First-principles data

rev-vdW-DF2//r²SCAN+rVV10 gives MoO2Br2 adsorbed on a full inhibitor layer of (dimethylamino)trimethylsilane (bound by SiMe3(NMe2) → SiC5H14N* + ½ H2; 2.0 per nm²) on bare W(110) slab (1.48 nm² cell) (remark: not checked against measurements) an adsorption energy of the intact molecule, negative when bound of -3.97 eV.
transition-state theory on rev-vdW-DF2//r²SCAN+rVV10 predicts that the reaction N-H* + HfCl4 → N-HfCl3* + HCl at a full inhibitor layer of aniline (bound by aniline + NH2* → C6H6N* + NH3; 3.8 per nm²), less one molecule per cell, on aminated monoclinic HfO2(001), with 3.8 bridging NH2 and 3.8 bridging OH per nm² (1.06 nm² cell, gas at 10 Pa) (remark: not checked against measurements; the slab has a lower form; with estimated vibrations) has a log10(r_net / s⁻¹) per site at 150 °C, competing reactions neglected of -3.0, a log10(r_net / s⁻¹) per site at 250 °C, competing reactions neglected of -0.1 and a log10(r_net / s⁻¹) per site at 350 °C, competing reactions neglected of 0.0.
r²SCAN+rVV10 predicts that the reaction Ru(CO)3(dmbd·H)* + H2 → RuH(CO)3(dmbd·H)* + H* (with that H on an atom that held the fragment) on TiN(111), with a full layer of O in the places of the next N, and H on one O in three, carrying the product of O-H* + Ru(dmbd)(CO)3 → O-Ru(CO)3(dmbd·H)* (0.93 nm² cell) has a net Bader charge of the reacting O atom at the TS of -1.25 e and a net Bader charge of the reacting Ru atom at the TS of 1.04 e.
transition-state theory on rev-vdW-DF2//r²SCAN+rVV10 predicts that bis(cyclopentadienyl)ruthenium adsorbed on α-cristobalite SiO2(101) slab terminated with chlorine at 4.9 atoms/nm² (1.63 nm² cell, gas at 10 Pa) (remark: not checked against measurements) has a log10 of the equilibrium fractional coverage of the molecular (non-dissociated) precursor state at 250 °C, ignoring its reactions of -9.1.
optB88-vdW//r²SCAN+rVV10 gives the reaction Ge-H* + MoO2Cl2 → Ge-MoO2Cl* + HCl on Si0.5Ge0.5(100), with OH on each dimer's Si and H on its Ge, on alternate sides of the row (1.22 nm² cell) (remark: not checked against measurements; one random arrangement of the alloy; other bonds change too) a reaction energy with the products still adsorbed, referenced to the separated reactants of -0.29 eV, an E(separated products) − E(separated reactants) of 0.24 eV and a ΔE_des (gaseous product) of 0.53 eV.
rev-vdW-DF2//r²SCAN+rVV10 predicts that tetrakis(dimethylamido)hafnium adsorbed on a full inhibitor layer of (dimethylamino)trimethylsilane (bound by SiMe3(NMe2) → SiC5H14N* + ½ H2; 2.2 per nm²), less one molecule per cell, on bare Ru(10-10) slab (0.92 nm² cell) (remark: not checked against measurements; crowded by its periodic images; its electronic state is in doubt; r2SCAN+rVV10's magnetism here may be an artefact) has an adsorption energy of the intact molecule, negative when bound of -1.11 eV.
transition-state theory on rev-vdW-DF2//r²SCAN+rVV10 gives MoCl5 adsorbed on a full inhibitor layer of (dimethylamino)dimethyl(3,3,3-trifluoropropyl)silane (bound by SiMe2(C2H4CF3)(NMe2) → SiC7H15NF3* + ½ H2; 2.0 per nm²) on bare Mo(110) slab (1.54 nm² cell, gas at 10 Pa) (remark: not checked against measurements; the adsorbed precursor is ionized, so this holds only at about one per cell; with estimated vibrations) a log10 of the equilibrium fractional coverage of the molecular (non-dissociated) precursor state at 400 °C, ignoring its reactions of -1.4.
transition-state theory on optB88-vdW//r²SCAN+rVV10 predicts that the reaction [C6H6N]* + SiH(NMe2)3 → NMe2* + [C6H6N]SiH(NMe2)2 (SiH(NMe2)3 = tris(dimethylamino)silane) at a full inhibitor layer of aniline (bound by aniline → C6H6N* + ½ H2; 5.4 per nm²) on bare Cu(111) slab (1.48 nm² cell, gas at 10 Pa) (remark: not checked against measurements; a higher saddle may lie on the way; a surface atom is drawn up, over an unknown barrier; an inhibitor lifts off the surface, over an unknown barrier; from a constrained structure, not a true saddle; with estimated vibrations) has a log10(r_net / s⁻¹) per site at 150 °C, competing reactions neglected of -17.1, a log10(r_net / s⁻¹) per site at 250 °C, competing reactions neglected of -14.3 and a log10(r_net / s⁻¹) per site at 350 °C, competing reactions neglected of -12.3.
transition-state theory on HSE06-D3(BJ)//r²SCAN+rVV10 gives tetrakis(dimethylamido)hafnium adsorbed on a full inhibitor layer of (3-aminopropyl)triethoxysilane (bound by APTES → SiC9H22NO3* + H*; 1.7 per nm²) on amorphous Si3N4 film surface with NH2 and NH site densities of 4.3 and 4.3 nm⁻², respectively (1.16 nm² cell, gas at 10 Pa) (remark: not checked against measurements; one patch of a glass that a learned potential made; the reference layer relaxed to a lower form; the slab has a lower form; with estimated vibrations) a log10 of the equilibrium fractional coverage of the molecular (non-dissociated) precursor state at 250 °C, ignoring its reactions of -13.0.